DFT results

Q: What does DFT-r2SCAN give for a neutral S vacancy defect (next to 1 Mo and 2 Nb) in a sheet of VMoNbS6 (periodic cell with 27 atoms) (remark: doubtful)?
A: The EA is 6.0 eV.

Task: estimate the rVV10 result for a 2D sheet of rhombohedral Te2As2S (R-3m, #166) (layer count 1).
Answer: EA 4.3 eV

Q: What does vdW-DF2 give for the (110) facet of tetragonal Ga2GeTe (I-42d, #122) (t_film = 16.8 Å)?
A: The EA is 4.4 eV.

Q: What does DFT-PBEsol give for Br on the I site in a sheet of AcPtI (with 12.5% bromine)?
A: The EA is 4.0 eV.

Q: What does LAK give for the (001) surface of MgBi2O6 (P42/mnm) (19.6 Å film)?
A: The EA is 6.3 eV.

Task: estimate the r²SCAN+D4 result for the (010) facet of monoclinic Mg2Cd2STe3 (Cm, #8) (t_film = 4.4 Å).
Answer: EA 3.1 eV

Q: What does DFT-PBEsol give for the (010) surface of SrAu2SnSe4 (I222) (11.8 Å film)?
A: The EA is 4.3 eV.

Task: estimate the mBEEF result for a 2D sheet of trigonal ZrW2O8 (P-3m1, #164) (N = 2 layers).
Answer: EA 5.7 eV